Ta2RuNiSi2 in R-3m by LDA → mean atomic volume 16 Å³ per atom
Al2AsSb in R3m, -4.5% uniaxial strain along [0001] by GGA-PBE → mean atomic volume 26 Å³ per atom